First-principles data

When Sc2Nd2BaO7 in P42/mnm is calculated with r2SCAN, the E_b (hydrogenic donor) is 68.2 meV, the hydrogenic donor radius is 4.8 Å and the static relative permittivity ε_r screening a point charge is 20.7.
We ran r2SCAN on AlGa7Ca4O16 in Pmn21 and found that its E_b (hydrogenic donor) is 30.5 meV, its hydrogenic donor radius is 16.8 Å and its static relative permittivity ε_r screening a point charge is 13.9.
We ran r2SCAN+rVV10 on In2Te2S in Imm2 and found that its E_b (hydrogenic donor) is 14.8 meV, its hydrogenic donor radius is 39.9 Å and its static relative permittivity ε_r screening a point charge is 12.2.
We ran r2SCAN+rVV10 on In4Mg2SeS7 in Cm and found that its E_b (hydrogenic donor) is 14.0 meV, its hydrogenic donor radius is 40.1 Å and its static relative permittivity ε_r screening a point charge is 12.8.
We ran r2SCAN on chalcopyrite CuBSe2 and found that its E_b (hydrogenic donor) is 63.4 meV, its hydrogenic donor radius is 11.4 Å and its static relative permittivity ε_r screening a point charge is 9.9.
When Hg4MgSeS4 in I-4 is calculated with r2SCAN+rVV10, the E_b (hydrogenic donor) is 3.0 meV, the hydrogenic donor radius is 134.4 Å and the static relative permittivity ε_r screening a point charge is 17.8.
When Ga3In8N11 in P21 is calculated with r2SCAN, the E_b (hydrogenic donor) is 5.6 meV, the hydrogenic donor radius is 100.3 Å and the static relative permittivity ε_r screening a point charge is 12.8.
We ran r2SCAN on BaYCuS3 in Cmcm and found that its E_b (hydrogenic donor) is 58.2 meV, its hydrogenic donor radius is 8.9 Å and its static relative permittivity ε_r screening a point charge is 14.1.
When MgIn2S4 in Imma is calculated with r2SCAN+rVV10, the E_b (hydrogenic donor) is 15.7 meV, the hydrogenic donor radius is 36.6 Å and the static relative permittivity ε_r screening a point charge is 12.5.
When Cu2CaSe2 in P-3m1 is calculated with r2SCAN, the E_b (hydrogenic donor) is 11.8 meV, the hydrogenic donor radius is 45.3 Å and the static relative permittivity ε_r screening a point charge is 13.4.
When CdGa2GeN4 in I-42m is calculated with r2SCAN, the E_b (hydrogenic donor) is 19.6 meV, the hydrogenic donor radius is 34.1 Å and the static relative permittivity ε_r screening a point charge is 10.8.
When In2LiAsSe2 in I-4m2 is calculated with r2SCAN+rVV10, the E_b (hydrogenic donor) is 15.2 meV, the hydrogenic donor radius is 45.5 Å and the static relative permittivity ε_r screening a point charge is 10.4.
When ZnCdGe2P4 in I-4 is calculated with r2SCAN, the E_b (hydrogenic donor) is 21.9 meV, the hydrogenic donor radius is 25.5 Å and the static relative permittivity ε_r screening a point charge is 12.8.
We ran r2SCAN+rVV10 on Pb2BaTeSe2 in P-3m1 and found that its E_b (hydrogenic donor) is 1.4 meV, its hydrogenic donor radius is 95.2 Å and its static relative permittivity ε_r screening a point charge is 53.8.
We ran r2SCAN on Zn4GaAlAs2Se4 in C222 and found that its E_b (hydrogenic donor) is 15.7 meV, its hydrogenic donor radius is 43.3 Å and its static relative permittivity ε_r screening a point charge is 10.6.
We ran r2SCAN+rVV10 on Ga4Zn3HgAs4Te4 in Pm and found that its E_b (hydrogenic donor) is 4.4 meV, its hydrogenic donor radius is 119.8 Å and its static relative permittivity ε_r screening a point charge is 13.7.
We ran r2SCAN on ZnBaO2 in P3121 and found that its E_b (hydrogenic donor) is 40.77 meV, its hydrogenic donor radius is 13.0 Å and its static relative permittivity ε_r screening a point charge is 13.6.
When Al2MgS4 in P4122 is calculated with r2SCAN+rVV10, the E_b (hydrogenic donor) is 70.6 meV, the hydrogenic donor radius is 9.9 Å and the static relative permittivity ε_r screening a point charge is 10.3.
When Lu2O2Te in Amm2 is calculated with PBEsol, the E_b (hydrogenic donor) is 121.1 meV, the hydrogenic donor radius is 3.8 Å and the static relative permittivity ε_r screening a point charge is 15.8.
We ran r2SCAN+rVV10 on Hg3Cd4Se4S3 in I-4m2 and found that its E_b (hydrogenic donor) is 2.9 meV, its hydrogenic donor radius is 161.0 Å and its static relative permittivity ε_r screening a point charge is 15.7.
When Ga3InGe2S2 in P2221 is calculated with r2SCAN, the E_b (hydrogenic donor) is 3.8 meV, the hydrogenic donor radius is 116.7 Å and the static relative permittivity ε_r screening a point charge is 16.2.
When Mg3BN3 in P4/mmm is calculated with r2SCAN, the E_b (hydrogenic donor) is 30.1 meV, the hydrogenic donor radius is 17.9 Å and the static relative permittivity ε_r screening a point charge is 13.2.
We ran r2SCAN+rVV10 on GaZn2AgTe4 in I-42m and found that its E_b (hydrogenic donor) is 11.4 meV, its hydrogenic donor radius is 56.9 Å and its static relative permittivity ε_r screening a point charge is 11.1.
When PbSiC2 in I-42d is calculated with r2SCAN, the E_b (hydrogenic donor) is 24.1 meV, the hydrogenic donor radius is 18.2 Å and the static relative permittivity ε_r screening a point charge is 15.9.
When YPb2SbO6 in P21/c is calculated with r2SCAN, the E_b (hydrogenic donor) is 2.2 meV, the hydrogenic donor radius is 53.5 Å and the static relative permittivity ε_r screening a point charge is 61.8.
When BaLi4Sb2 in R-3m is calculated with r2SCAN+rVV10, the E_b (hydrogenic donor) is 31.8 meV, the hydrogenic donor radius is 14.2 Å and the static relative permittivity ε_r screening a point charge is 15.7.
We ran r2SCAN+rVV10 on AlGaSb2 in I-42d and found that its E_b (hydrogenic donor) is 17.3 meV, its hydrogenic donor radius is 29.9 Å and its static relative permittivity ε_r screening a point charge is 13.4.
We ran r2SCAN+rVV10 on LaYSe3 in Fddd and found that its E_b (hydrogenic donor) is 42.1 meV, its hydrogenic donor radius is 10.8 Å and its static relative permittivity ε_r screening a point charge is 15.8.
We ran r2SCAN on SnGa2CdN4 in I-4 and found that its E_b (hydrogenic donor) is 9.0 meV, its hydrogenic donor radius is 66.1 Å and its static relative permittivity ε_r screening a point charge is 12.1.
We ran r2SCAN on MgSi2C2 in R-3m and found that its E_b (hydrogenic donor) is 24.8 meV, its hydrogenic donor radius is 19.4 Å and its static relative permittivity ε_r screening a point charge is 14.6.
We ran r2SCAN+rVV10 on Sn3Zn2Hg2GeP8 in P-4 and found that its E_b (hydrogenic donor) is 4.2 meV, its hydrogenic donor radius is 113.6 Å and its static relative permittivity ε_r screening a point charge is 15.1.
We ran r2SCAN on InHg2KS4 in I222 and found that its E_b (hydrogenic donor) is 74.1 meV, its hydrogenic donor radius is 11.6 Å and its static relative permittivity ε_r screening a point charge is 8.6.